Calculated properties

Cs₃KTh₂S₆ [C2/m] | r2SCAN+rVV10 | energy offset between the first and second valence bands: 0.05 eV
Ca₂MgPtO₆ [C2/m] | r2SCAN meta-GGA | size of the spin moment per platinum atom with spin-orbit interaction included: 0.36 Bohr magnetons | size of the spin moment per oxygen atom with spin-orbit interaction included: 0.12 Bohr magnetons | total spin mag. moment incl. SO coupling: 1.24 μB per formula unit
Ti5Si3N [P63/mcm] | r2SCAN meta-GGA | elastic constant C11: 359 GPa | elastic constant C12: 96.6 GPa | elastic constant C13: 77.6 GPa | elastic constant C33: 326 GPa | elastic constant C44: 128 GPa
K₂TlVCl₆ [P1̄] | HSE06 hybrid DFT | calculated direct band gap: 2.88 eV | calculated energy gap including spin-orbit interaction: 2.77 eV
FeInCrF₆ [C2] | r2SCAN+U | mean atoms-in-molecules (AIM) charge on Fe: 1.60 e | mean atoms-in-molecules (AIM) charge on In: 1.00 e | mean atoms-in-molecules (AIM) charge on Cr: 2.04 e | mean atoms-in-molecules (AIM) charge on F: -0.77 e
Ba2AgIn3Sn4 [P-4m2] | r2SCAN meta-GGA | electronic density of states N(EF) with SO coupling: 0.31 per eV per atom
Sc6Ni2Cu [Immm] | r2SCAN meta-GGA | elastic constant C44: 20.5 GPa | elastic constant C55: 34.7 GPa | elastic constant C66: 25.9 GPa
MnPd7Sb2As2 [I4/mmm] | r2SCAN meta-GGA | Sb NQCC (absolute value): 91.0 MHz | highest zero-field quadrupole resonance frequency of the Sb nuclei: 27.3 MHz | Vzz at the As nucleus: -9.27 ×10²¹ V/m² | η of the EFG at As: 0.00 | As NQCC (absolute value): 69.7 MHz | highest zero-field quadrupole resonance frequency of the As nuclei: 34.9 MHz